[r²SCAN] amorphous InGaZnO4 of low density (4.75 g/cm³), Ga atom (bonded to 4 O; 3.46 Å from the defect) at an O vacancy (charge +2; the missing O was bonded to 1 In, 1 Ga and 1 Zn; nearest metals Zn at 1.9 Å, In at 2.2 Å, Ga at 2.5 Å, Ga at 3.2 Å and Ga at 3.3 Å) (remark: such values missed their lab check; a learned potential made the glass): NQCC C_Q for Ga-71 = 22.3 MHz, η (EFG) = 0.55